Computed values

r2SCAN gives the Ti3CdC2 MAX phase (0001) surface a surface energy of 1.57 J/m².
Boltzmann equation in r2SCAN+rVV10 gives Ba2GeP2 (P2_1/c) a share of the lattice thermal conductivity that is tunnelling between modes at 300 K by the Boltzmann equation in r2SCAN of 5.17 %, a ratio of the best direction's lattice thermal conductivity to the worst's at 300 K by the Boltzmann equation in r2SCAN of 1.12, a lattice thermal conductivity in its worst direction at 300 K by the Boltzmann equation in r2SCAN of 2.15 W/(m K), a mean width of the phonons, as a share of their frequency, at 300 K by the Boltzmann equation in r2SCAN of 1.63 % and a mean lattice thermal conductivity at 300 K by the Boltzmann equation in r2SCAN of 2.27 W/(m K).
r2SCAN predicts that the Na2PO3 (11-1) surface (C2/m) has a surface energy of 0.40 J/m².
HSE06, on the structure from r2SCAN+U, of the electrons alone, at long wavelengths gives Ni2Co(PO4)2 (P2_1/c) a refractive index of 1.771 and a birefringence of 0.084.
r2SCAN gives Sc3Zr2In3 (P6_3/mcm) a formation energy of -0.39 eV per atom.
r2SCAN gives Sc4GeSe3 (Pm-3m) a bulk modulus of 88 GPa.
r2SCAN gives SnIrSe (P2_1/c) a lattice thermal conductivity in its best direction at 300 K by the Boltzmann equation in r2SCAN of 14.19 W/(m K).
HSE06 gives YSc3O6 (Ia-3) a calculated least direct gap of 5.47 eV and a calculated band gap with spin-orbit coupling of 5.41 eV.